First-principles data

crystal	symmetry	method	enthalpy of formation [eV atom⁻¹]
Ca2LaNi4In2	C2/m	r2SCAN meta-GGA	-0.30